Y2CuTiO6 (space group P21/m)
functional: r²SCAN+U
formation enthalpy: -3.16 eV atom⁻¹

Cr2Te3 (space group P-31c)
functional: DFT (r2SCAN)
formation enthalpy: -0.46 eV atom⁻¹

TiNbO3 (space group R3c)
functional: r²SCAN+U
formation enthalpy: -2.75 eV atom⁻¹

MnNi2BeP (space group P4/nmm)
functional: r²SCAN+rVV10
formation enthalpy: -0.54 eV atom⁻¹

K3TlO3 (space group P21/c)
functional: DFT (r2SCAN)
formation enthalpy: -1.22 eV atom⁻¹

LaI2 (space group P-3m1)
functional: r²SCAN+rVV10
formation enthalpy: -1.58 eV atom⁻¹

Sc3MnSi3 (space group C2/m)
functional: DFT-PBE
formation enthalpy: -0.74 eV atom⁻¹

AcNiO3 (space group Pm-3m)
functional: DFT (r2SCAN)
formation enthalpy: -2.48 eV atom⁻¹

MgMn2O4 (space group I41/amd)
functional: r²SCAN+U
formation enthalpy: -2.33 eV atom⁻¹

K2FeCl5 (space group C2/c)
functional: r²SCAN+rVV10
formation enthalpy: -1.69 eV atom⁻¹

AgF3 (silver trifluoride) (space group C2/c), without spin polarization
functional: DFT (r2SCAN)
formation enthalpy: -1.16 eV atom⁻¹

Sr2BeN2 (space group I4/mmm)
functional: DFT (r2SCAN)
formation enthalpy: -0.98 eV atom⁻¹